Within DFT (PBE), Mg$_{2}$HfSiAs$_{4}$ in #82 (remark: doubtful: it includes the strain energy of another functional's geometry) is found to have an energy of mixing from MgSiAs2 and MgHfAs2 in the I-42d structure of 32.38 meV/atom.